Simulation summary

Crystal, Symmetry, Theory, Remark, Density of states within about 0.2 eV of the Fermi level [states/eV per atom]
Mg5InGa, "P4/mmm, No. 123", optB86b-vdW, "doubtful: the k-mesh, or the interpolation on it, may be too coarse", 0.340
Zr2TiNbN4, "I4/mmm, No. 139", rev-vdW-DF2, -, 0.429